{"compound": "CaAg6Ge2", "space_group": "P4/mmm", "system": "+2% biaxial strain in the (001) plane, other dimensions held", "method": "r2SCAN meta-GGA", "nearest-neighbor distance averaged over all atoms [Å]": 2.740, "minimum first-shell coordination distance d_min of Ag [Å]": 2.651, "largest Ag–ligand distance in the first coordination shell [Å]": 3.310}
{"compound": "NaSnF2Br", "space_group": "P21/m", "method": "DFT-LDA", "electron effective mass m* [m0]": 0.69}